First-principles data

r2SCAN+rVV10 gives a surface O atom (bonded to 3 Al, and to Nb of the adsorbate; level with the adsorbate-free surface's top heavy atom; one of 3 alike) beside intact adsorbed NbCl5 on clean α-Al2O3(0001) (adsorption density 0.73 nm⁻²) (remark: at best metastable, as a reacted form is lower) a length of the shortest oxygen–aluminum bond of 1.80 Å, a maximum O–Al bond length of 2.03 Å and an O–Nb bond length to the adsorbate of 2.18 Å.